Computed values

rigid-ion Morse (force field) gives GeO₂ (Pccn) (+4.5% biaxial strain in the (001) plane, other dimensions held) an E_strained − E_unstrained of 46.48 meV/atom and a mean biaxial stress (tension positive) of 9.207 GPa.